rhombohedral Na4AgCl5 (sodium silver chloride) (R-3m, no. 166) by r²SCAN => hole mass (harmonic mean over directions) 2.180 m_e
rhombohedral Nb2CrMo3 intermetallic (R-3m, no. 166) by OFR2 => density of states within about 0.4 eV of the Fermi level 1.072 states/eV per atom, energy of mixing from NbCr2 and NbMo2 in the Fd-3m structure 18.53 meV/atom
InBi (P4/nmm) by HSE03 => density of states within about 0.4 eV of the Fermi level 0.272 states/eV per atom
tetragonal Y4Ga2N (yttrium gallium nitride) (I4/mmm, no. 139), (001) surface plane, 22.3 Å thick by r²SCAN => mean distance to the nearest neighbour 2.578 Å, distance between the film's outermost nuclei 19.96 Å, shortest distance between two atoms 2.320 Å
tetragonal Pt9CuSn2 intermetallic (P4/mmm, no. 123), neutral O interstitial, supercell of 24 atoms by GGA-PBEsol => density of states within about 0.4 eV of the Fermi level 0.700 states/eV per atom
tetragonal ZnGa5O8 (zinc gallium oxide) (I-4m2, no. 119), neutral Ga monovacancy (6-fold site), 28-atom cell, chemical potentials of the pure elements by SevenNet-0 (machine-learned potential) => formation energy 2.28 eV
orthorhombic Sr2CaAu intermetallic (Pnma, no. 62), (010) surface plane, 10.3 Å thick by MS-PBEl => work function 2.50 eV
spinel Ge3N4, Na atom occupying a Ge lattice site (6-fold site), sublattice concentration 1/12 by r²SCAN => lattice constant a 8.278 Å, mean distance from the doped site to its 6 nearest neighbours 2.205 Å, change in volume per atom 2.279 %
trigonal ordered HfSSe0.25Te0.75 (P3m1, no. 156), Nb atom occupying a Hf lattice site (next to 3 S and 3 Se), sublattice concentration 1/12 by MS1 (remark: doubtful: it includes the strain energy of another functional's geometry) => substitution energy 2.40 eV
rhombohedral CaZrO3 (calcium zirconium oxide) (R3c, no. 161) by GGA-PBEsol => lowest optical phonon at the zone centre (negative if imaginary) 176.5 cm⁻¹, mean electronic relative permittivity 4.529, long-wavelength refractive index (mean over directions) 2.128, birefringence (extraordinary less ordinary index) -0.042 [experimental value: CaZrO3 (orthorhombic perovskite, Pnma): refractive index 2.06 (at 589 nm, greatest principal value)]
monoclinic Ca5LaN4 (calcium lanthanum nitride) (C2/m, no. 12), (010) surface plane, 5.4 Å thick by WC => theoretical band gap 0.00 eV
ScCuSe2 (C2/m), (001) surface, 11.7 Å film by HSE12s => ionization potential 5.45 eV
tetragonal Al8NP7 (P-4m2, no. 115), neutral P interstitial, supercell of 64 atoms by r²SCAN => largest shift of a host atom 0.907 Å
ZrIrPdAl (F-43m), (110) surface, 9.0 Å film by HLE17 => density of states within about 0.2 eV of the Fermi level 0.659 states/eV per atom
monoclinic LiTlCl4 (lithium thallium chloride) (C2/m, no. 12), 2D sheet, 3 monolayers by r2SCAN+D4 => ionization potential 8.40 eV
tetragonal W4Cr5 intermetallic (I4/mmm, no. 139), (100) surface plane, 8.9 Å thick by r2SCAN+rVV10 => surface energy 4.12 J/m2
triclinic Ag4Al3 intermetallic (P1, no. 1), neutral B interstitial, supercell of 28 atoms, under aluminum-rich conditions by SCAN+rVV10 (remark: doubtful: it includes the strain energy of another functional's geometry) => formation energy 0.99 eV
monoclinic Hf4Ti2PdSb (hafnium titanium palladium antimonide) (Pm, no. 6) by HISS => volume 19.5 Å³/atom
tetragonal Nb5CrMn4 intermetallic (P4/mmm, no. 123), (110) surface plane, 8.6 Å thick by HSE => density of states within about 0.2 eV of the Fermi level 0.576 states/eV per atom, spin polarisation near the Fermi level -26.27 %, largest spin moment on one atom 3.659 μB
ThCrS3 (Pnma) by HSE (remark: not the ground state; doubtful) => theoretical band gap 0.35 eV
orthorhombic LiLa2O3H (Immm, no. 71), (010) surface plane, 5.6 Å thick by N12-SX => theoretical smallest direct gap 2.596 eV
cubic Mg2Ge, Nb atom occupying a Mg lattice site, sublattice concentration 1/32 by vdW-DF2 (remark: doubtful: the moment doesn't fit the electron count, so bands are partly filled on this k-mesh) => theoretical gap between filled and empty levels 0.000 eV
trigonal CoNi4Cu3 intermetallic (P3m1, no. 156) by EAM (force field) => bulk modulus 141 GPa
triclinic TaTe4I (P-1, no. 2), 2D sheet, 2 monolayers by r2SCAN+rVV10 => theoretical smallest direct gap 0.734 eV